Al2PSb [P3m1], +3% biaxial strain in the (0001) plane
functional: DFT (r2SCAN)
εzz (z normal to the (0001) plane): -1.202 %

Ta2ZnAl [I4/mmm], on the lattice of Ta2AuAl
functional: DFT (PBEsol)
remark: doubtful
mean Fermi speed: 5.332 10⁵ m/s
Drude plasma frequency for light polarized along c: 4.205 eV
ρ × λ parallel to the c axis: 16.21 10⁻¹⁶ Ω m²

ZrNbSn [I4/mmm], +1% biaxial strain in the (110) plane
functional: DFT (PBEsol)
cell volume per atom: 21.0 A^3/atom

Sr4Mg2Sb3As [Cm, monoclinic]
functional: DFT (PBEsol)
remark: without LO-TO splitting
maximum zone-center phonon frequency (no LO-TO splitting): 259 cm^-1

ordered Mo0.5W0.5O3 [Cmm2, orthorhombic]
functional: hybrid DFT (HSE06)
remark: doubtful: the cell and its end members may not have kept one structure
excess enthalpy over a mechanical mixture of P-421m WO3 and P-421m MoO3: 4.628 meV per atom

MgCN2 [R-3m]
functional: RPA@r²SCAN
formation energy from the elements: -0.67 eV atom⁻¹
measured: formation enthalpy = -61 kcal/mol, or -0.661 eV/atom (298 K)

NaBaIrH6 [F-43m, cubic]
functional: DFT (r2SCAN)
formation energy from the elements: -0.62 eV atom⁻¹

MgHfPtZn [F-43m, cubic]
functional: hybrid DFT (HSE06)
cell volume per atom: 17.0 A^3/atom